{"formula": "Re2C", "sg": "P63/mmc", "case": "(11-20) top surface, current in that plane and perpendicular to [1-100], single crystal with fully diffuse surfaces", "xc": "r²SCAN + a Boltzmann size-effect model", "remark": "not checked against measurements; its bulk resistivity comes from a calculation that missed its lab check", "295 K resistivity of a 5 nm-thick film [micro-ohm cm]": 7.10, "295 K resistivity of a 10 nm-thick film [micro-ohm cm]": 5.78, "295 K resistivity of a 20 nm-thick film [micro-ohm cm]": 5.06}
{"formula": "CuS₂", "sg": "Pnnm, no. 58", "case": "monocrystalline with (010) top facet, current flow in the plane of that facet and normal to [001], zero surface specularity", "xc": "r²SCAN + a Boltzmann size-effect model", "remark": "not checked against measurements; its bulk resistivity comes from a calculation that missed its lab check", "295 K resistivity of a 5 nm-thick film [micro-ohm cm]": 23.2, "295 K resistivity of a 10 nm-thick film [micro-ohm cm]": 20.2, "295 K resistivity of a 20 nm-thick film [micro-ohm cm]": 18.6}
{"formula": "α-ThSi2-type LaSi₂", "sg": "I4₁/amd, no. 141", "case": "single-crystalline, specularity parameter p = 0, average over crystal orientations", "xc": "r²SCAN + a Boltzmann size-effect model", "remark": "not checked against measurements; its bulk resistivity comes from a calculation that missed its lab check", "295 K resistivity of a 5 nm-thick film [micro-ohm cm]": 37.2, "295 K resistivity of a 10 nm-thick film [micro-ohm cm]": 29.9, "295 K resistivity of a 20 nm-thick film [micro-ohm cm]": 26.2, "295 K resistivity of a 50 nm-thick film [micro-ohm cm]": 24.1}
{"formula": "OsAl", "sg": "Pm-3m", "case": "averaged over orientations, single crystal with fully diffuse surfaces", "xc": "r²SCAN + SOC + a Boltzmann size-effect model", "remark": "not checked against measurements; its bulk resistivity comes from a calculation that missed its lab check", "295 K resistivity of a 5 nm-thick film [micro-ohm cm]": 13.6, "295 K resistivity of a 10 nm-thick film [micro-ohm cm]": 10.7, "295 K resistivity of a 20 nm-thick film [micro-ohm cm]": 9.15, "295 K resistivity of a 50 nm-thick film [micro-ohm cm]": 8.27}
{"formula": "β-MgPd₃", "sg": "Pm3̄m, no. 221", "case": "single-crystalline, specularity parameter p = 0, average over crystal orientations", "xc": "r²SCAN + a Boltzmann size-effect model", "remark": "not checked against measurements; its bulk resistivity comes from a calculation that missed its lab check", "295 K resistivity of a 5 nm-thick film [micro-ohm cm]": 17.8, "295 K resistivity of a 10 nm-thick film [micro-ohm cm]": 13.4, "295 K resistivity of a 20 nm-thick film [micro-ohm cm]": 10.9, "295 K resistivity of a 50 nm-thick film [micro-ohm cm]": 9.29}
{"formula": "Ti₂Rh", "sg": "I4/mmm, no. 139", "case": "single-crystalline, specularity parameter p = 0, average over crystal orientations", "xc": "RPBE + a Boltzmann size-effect model", "remark": "not checked against measurements; its bulk resistivity comes from a calculation that missed its lab check", "295 K resistivity of a 5 nm-thick film [micro-ohm cm]": 27.1, "295 K resistivity of a 10 nm-thick film [micro-ohm cm]": 19.9, "295 K resistivity of a 20 nm-thick film [micro-ohm cm]": 15.9, "295 K resistivity of a 50 nm-thick film [micro-ohm cm]": 13.5}
{"formula": "Mg2Rh", "sg": "I4/mmm", "case": "(100) top surface, current along [010], single crystal with fully diffuse surfaces", "xc": "r²SCAN + a Boltzmann size-effect model", "remark": "not checked against measurements; its bulk resistivity comes from a calculation that missed its lab check", "295 K resistivity of a 5 nm-thick film [micro-ohm cm]": 27.7, "295 K resistivity of a 10 nm-thick film [micro-ohm cm]": 17.4, "295 K resistivity of a 20 nm-thick film [micro-ohm cm]": 12.0}
{"formula": "TiPt8", "sg": "I4/mmm", "case": "(110) top surface, current in that plane and perpendicular to [001], single crystal with fully diffuse surfaces", "xc": "r²SCAN + a Boltzmann size-effect model", "remark": "not checked against measurements; its bulk resistivity comes from a calculation that missed its lab check", "295 K resistivity of a 5 nm-thick film [micro-ohm cm]": 20.4, "295 K resistivity of a 10 nm-thick film [micro-ohm cm]": 16.9, "295 K resistivity of a 20 nm-thick film [micro-ohm cm]": 14.8}
{"formula": "YNi₂Ge₂", "sg": "I4/mmm, no. 139", "case": "monocrystalline with (101) top facet, current flow in the plane of that facet and normal to [010], zero surface specularity", "xc": "r²SCAN + a Boltzmann size-effect model", "remark": "not checked against measurements; its bulk resistivity comes from a calculation that missed its lab check", "295 K resistivity of a 5 nm-thick film [micro-ohm cm]": 27.3, "295 K resistivity of a 10 nm-thick film [micro-ohm cm]": 22.0, "295 K resistivity of a 20 nm-thick film [micro-ohm cm]": 19.5}
{"formula": "Heusler ScNi₂Ga", "case": "monocrystalline with (111) top facet, current flow along [101̄], zero surface specularity", "xc": "r²SCAN + a Boltzmann size-effect model", "remark": "not checked against measurements; its bulk resistivity comes from a calculation that missed its lab check", "295 K resistivity of a 5 nm-thick film [micro-ohm cm]": 34.2, "295 K resistivity of a 10 nm-thick film [micro-ohm cm]": 27.5, "295 K resistivity of a 20 nm-thick film [micro-ohm cm]": 24.3}
{"formula": "L12 LuGa₃", "case": "single-crystalline, specularity parameter p = 0, average over crystal orientations", "xc": "r²SCAN + a Boltzmann size-effect model", "remark": "not checked against measurements; its bulk resistivity comes from a calculation that missed its lab check", "295 K resistivity of a 5 nm-thick film [micro-ohm cm]": 21.5, "295 K resistivity of a 10 nm-thick film [micro-ohm cm]": 17.0, "295 K resistivity of a 20 nm-thick film [micro-ohm cm]": 14.7, "295 K resistivity of a 50 nm-thick film [micro-ohm cm]": 13.4}
{"formula": "HfNi₂Si₂", "sg": "I4/mmm, no. 139", "case": "monocrystalline with (100) top facet, current flow in the plane of that facet and normal to [010], zero surface specularity", "xc": "r²SCAN + a Boltzmann size-effect model", "remark": "not checked against measurements; its bulk resistivity comes from a calculation that missed its lab check", "295 K resistivity of a 5 nm-thick film [micro-ohm cm]": 13.6, "295 K resistivity of a 10 nm-thick film [micro-ohm cm]": 11.1, "295 K resistivity of a 20 nm-thick film [micro-ohm cm]": 9.69}